r²SCAN gives Bi2CuFeO6 (R3) a crystallographic density Dx of 8.76 g cm⁻³, an energy above the convex hull of competing phases of 26 meV per atom and an atomization energy per atom of 4.23 eV atom⁻¹.
r²SCAN gives InMo6S8 (R-3) a weighted surface energy of the Wulff shape of 0.44 J/m2, a Wulff area fraction of the main facet family of 64 %, a flatness of the equilibrium crystal shape of 1.02, an elongation of the crystal's equilibrium form of 1, an equilibrium crystal shape (ECS) sphericity Ψ of 0.90 and a formation energy at a particle size of 5 nm of -0.705 eV atom⁻¹.
HSE06 gives Ba₂TeCl₂ (P-3m1, no. 164) a calculated band gap Eg of 3.73 eV.
VASP (PBEsol) gives 400 °C-annealed InAs with a GaAs content of 47% and zinc doping of 10^18.5 cm⁻³ (growth conditions: 850 °C, anion share 0.6, 10^−1 bar hydrogen) (remark: in holes, at the solubility limit) a log10 of the doping limit per cubic centimeter of 20.69.
r2SCAN+rVV10 predicts that BaSr₂Pd₃ (Cmcm, no. 63) has a volume per atom of 27.7 Å^3/atom.
VASP (PBE+U) predicts that calcium in Al₁₈Ga₁₈N₃₆ has a trap level above the valence band edge of 1.005 eV, a log₁₀ of the hole capture coefficient Cp of -6.78 cm³/s, a DLTS peak temperature Tm of 457 K and a Cn,rad of 0.190 10⁻¹³ cm³/s.
r²SCAN gives UIrGa (P-62m, no. 189) a ΔHf of -0.75 eV atom⁻¹.
r²SCAN predicts that HoWSiB₂ (P2₁/m, no. 11) (remark: 4f moments left out) has a net magnetization of 0.00 μ_B/atom.
HSE06 gives threefold-coordinated oxygen vacancy adjacent to Sc in polar HfO₂ at Δμ(O) = −2 eV an energy depth of the first captured electron of 2.11 eV, a relaxation energy E_rel of the first electron of 1.13 eV, an optical ionisation energy of the first captured electron of 3.24 eV, an effective correlation energy U of 0.486 eV and a binding energy (BE) of 0.928 eV.
Our DFT code (PBE) gives the Ir/Si(110) interface with an interlayer of 1 atomic layers of BeTe an electron SBH of 0.760 eV, a work of separation per unit area of 2.01 J/m2 and an interface slope parameter S of 0.17.
HSE06 defect energies in mass-action equilibrium predicts that Cu₂O:Na (N_Na = 10^18 cm⁻³, T_growth = 1030 °C, anion share = 0.8) has a log₁₀(compensating charge density/cm⁻³) of 15.05.
PBE gives the BaTh₂IrPt₂ (010) surface (Cmcm, no. 63) a work function Φ of 1.81 eV.